Within r2SCAN, F₆K₂ScTl (R3̄, No. 148) is found to have a nearest neighbours (Sc–F) of 2.02 Å, a nearest neighbours (K–F) of 2.62 Å and a nearest neighbours (Tl–F) of 2.72 Å.
CaNiP₂Ru (I4̄m2, No. 119) was studied in r2SCAN, where its nearest neighbours (Ni–P) equals 2.32 Å, its nearest neighbours (Ru–P) equals 2.32 Å and its nearest neighbours (Ca–P) equals 3.02 Å.
Within r2SCAN, CuHfPdZr (Amm2, No. 38) is found to have a nearest neighbours (Pd–Cu) of 2.70 Å, a nearest neighbours (Zr–Cu) of 2.77 Å and a nearest neighbours (Hf–Pd) of 2.78 Å.
Within r2SCAN, MgPt9In2 (P4/mmm) is found to have a nearest neighbours (Mg–Pt) of 2.77 Å, a nearest neighbours (Pt–Pt) of 2.77 Å and a nearest neighbours (Pt–In) of 2.82 Å.
Fe₂GaNNi (P4/mmm, No. 123) was studied in r2SCAN, where its nearest neighbours (Ni–N) equals 1.88 Å, its nearest neighbours (Fe–N) equals 1.90 Å and its nearest neighbours (Fe–Ga) equals 2.67 Å.
MgTa2B6 (P6/mmm) was studied in r2SCAN, where its nearest neighbours (B–B) equals 1.76 Å, its nearest neighbours (Mg–B) equals 2.43 Å and its nearest neighbours (Ta–B) equals 2.44 Å.
Within r2SCAN, CaGdPt2 (P4/mmm) is found to have a nearest neighbours (Gd–Pt) of 2.97 Å and a nearest neighbours (Ca–Pt) of 3.10 Å.
Within r2SCAN+rVV10, MgNa₂Te₄Zr (P2/m, No. 10) is found to have a nearest neighbours (Zr–Te) of 2.92 Å, a nearest neighbours (Mg–Te) of 2.94 Å and a nearest neighbours (Na–Te) of 3.14 Å.
CdLi₄Pd (Cmcm, No. 63) was studied in r2SCAN, where its nearest neighbours (Li–Li) equals 2.53 Å and its nearest neighbours (Pd–Cd) equals 2.76 Å.
C₁₂H₁₂MnN₁₀O₂ (P2₁/c, No. 14) was studied in r2SCAN+rVV10, where its nearest neighbours (O–H) equals 0.99 Å, its nearest neighbours (C–H) equals 1.08 Å, its nearest neighbours (N–N) equals 1.31 Å, its nearest neighbours (C–N) equals 1.33 Å and its nearest neighbours (Mn–O) equals 2.20 Å.
Nb₃TiV (P2₁/m, No. 11) was studied in r2SCAN, where its nearest neighbours (Nb–V) equals 2.74 Å, its nearest neighbours (Ti–V) equals 2.76 Å and its nearest neighbours (Nb–Nb) equals 2.78 Å.
Within r2SCAN, Ca2YRuO6 (P21/c) is found to have a nearest neighbours (Ru–O) of 1.95 Å, a nearest neighbours (Y–O) of 2.22 Å and a nearest neighbours (Ca–O) of 2.33 Å.
Within r2SCAN+rVV10, CrFeSe₄ (C2/m, No. 12) is found to have a nearest neighbours (Fe–Se) of 2.41 Å and a nearest neighbours (Cr–Se) of 2.48 Å.
Within r2SCAN, Ga₄Sn₂Sr (C2/c, No. 15) is found to have a nearest neighbours (Ga–Ga) of 2.64 Å, a nearest neighbours (Ga–Sn) of 2.70 Å and a nearest neighbours (Sr–Ga) of 3.11 Å.
MnPt₁₄Ta (P4/mmm, No. 123) was studied in r2SCAN, where its nearest neighbours (Pt–Pt) equals 2.75 Å, its nearest neighbours (Ta–Pt) equals 2.75 Å and its nearest neighbours (Mn–Pt) equals 2.76 Å.
Within r2SCAN+rVV10, Br₆LiRbRe (P3̄1c, No. 163) is found to have a nearest neighbours (Re–Br) of 2.52 Å, a nearest neighbours (Li–Br) of 2.69 Å and a nearest neighbours (Rb–Br) of 3.37 Å.
CdO₂₄P₆Sn₄ (R3̄, No. 148) was studied in r2SCAN, where its nearest neighbours (P–O) equals 1.52 Å, its nearest neighbours (Sn–O) equals 2.00 Å and its nearest neighbours (Cd–O) equals 2.42 Å.
B₂FLaO₄ (Pbca, No. 61) was studied in r2SCAN, where its nearest neighbours (B–O) equals 1.32 Å and its nearest neighbours (La–F) equals 2.38 Å.
Within r2SCAN, Cu₃O₁₄P₄ (P2₁/c, No. 14) is found to have a nearest neighbours (P–O) of 1.49 Å and a nearest neighbours (Cu–O) of 1.83 Å.
eriochalcite (CuCl₂·2H₂O) was studied in r2SCAN+rVV10, where its nearest neighbours (O–H) equals 0.98 Å, its nearest neighbours (Cu–O) equals 1.92 Å and its nearest neighbours (H–Cl) equals 2.15 Å.
LaPd₄Zn (Cmmm, No. 65) was studied in r2SCAN, where its nearest neighbours (Pd–Zn) equals 2.59 Å and its nearest neighbours (La–Pd) equals 2.96 Å.
Co₆NiPt (C2/m, No. 12) was studied in r2SCAN, where its nearest neighbours (Co–Co) equals 2.43 Å, its nearest neighbours (Co–Ni) equals 2.44 Å and its nearest neighbours (Co–Pt) equals 2.54 Å.
NbTa₅Te₁₂ (C2/m, No. 12) was studied in r2SCAN+rVV10, where its nearest neighbours (Ta–Te) equals 2.79 Å and its nearest neighbours (Nb–Te) equals 2.80 Å.
AuCa₆In₃ (P2₁/m, No. 11) was studied in r2SCAN, where its nearest neighbours (Ca–Au) equals 2.98 Å, its nearest neighbours (Ca–In) equals 3.15 Å and its nearest neighbours (In–In) equals 3.23 Å.
Within r2SCAN+rVV10, ClCs₂I₅Sn (I4mm, No. 107) is found to have a nearest neighbours (Sn–Cl) of 2.48 Å, a nearest neighbours (Sn–I) of 2.87 Å and a nearest neighbours (Cs–I) of 4.03 Å.
Within r2SCAN, Bi₂O₈TaY (Cmmm, No. 65) is found to have a nearest neighbours (Ta–O) of 1.99 Å, a nearest neighbours (Bi–O) of 2.18 Å and a nearest neighbours (Y–O) of 2.23 Å.
Within r2SCAN, Ag₅MgY₆ (Immm, No. 71) is found to have a nearest neighbours (Y–Ag) of 3.07 Å and a nearest neighbours (Y–Mg) of 3.20 Å.
Within r2SCAN, Mg₃Pt₃Zn₂ (Immm, No. 71) is found to have a nearest neighbours (Pt–Zn) of 2.65 Å and a nearest neighbours (Mg–Pt) of 2.73 Å.
Within r2SCAN, Ba₅Ge₂In (I4/mcm, No. 140) is found to have a nearest neighbours (Ge–Ge) of 2.64 Å, a nearest neighbours (Ba–Ge) of 3.45 Å and a nearest neighbours (Ba–In) of 3.79 Å.
PtTa₂Ti (P4₂/mmc, No. 131) was studied in r2SCAN, where its nearest neighbours (Ti–Ti) equals 2.53 Å, its nearest neighbours (Ta–Ta) equals 2.57 Å and its nearest neighbours (Ta–Pt) equals 2.84 Å.
O₁₂SeTl₆ (R3̄, No. 148) was studied in r2SCAN, where its nearest neighbours (Se–O) equals 1.83 Å and its nearest neighbours (Tl–O) equals 2.11 Å.
Within r2SCAN+rVV10, C₈H₆N₂O (P2₁/c, No. 14) is found to have a nearest neighbours (H–O) of 0.99 Å, a nearest neighbours (C–H) of 1.08 Å, a nearest neighbours (C–N) of 1.15 Å and a nearest neighbours (C–C) of 1.39 Å.